DFT results

wurtzite aluminum nitride (P6_3mc), hafnium incorporated on the aluminum sublattice next to a vacant nitrogen site (HfAl–VN), charge 0, spin 1, about Cs symmetry, nucleus: Al with 4 N at 1.89 to 1.93 Å, 4.82 Å from the atom with the most spin / HSE06 / aluminum-27 nuclear quadrupole coupling eQV_zz/h 3.97 MHz / asymmetry parameter η 0.01 / net unpaired spin inside the atomic Voronoi polyhedron 0.007 electrons / net s-electron spin within the atom's projector augmented-wave sphere 0.001 electrons / p contribution to the site's PAW-sphere spin magnetisation 0.002 electrons / d-orbital spin population in the atom's PAW sphere 0.001 electrons
α-aluminum oxide (R-3c), beryllium incorporated on the aluminum sublattice (BeAl), charge 0, spin 1/2, about C1 symmetry, nucleus: Al with 6 O at 1.85 to 1.97 Å, 3.35 Å from the atom with the most spin / PBEsol on HSE06 geometries / aluminum-27 nuclear quadrupole coupling eQV_zz/h 1.65 MHz / net unpaired spin inside the atomic Voronoi polyhedron 0.000 electrons